Ag2TcI6 [R-3] / r2SCAN+rVV10 / electrons per atom (filled shells, Ag 4d) 9.9 / band centre from the valence band top (filled shells, Ag 4d) -2.91 eV / electrons per atom (filled shells, Tc 4d) 5.5 / band centre from the valence band top (filled shells, Tc 4d) -3.09 eV / electrons per atom (filled shells, I 5p) 5.3 / band centre from the valence band top (filled shells, I 5p) -2.41 eV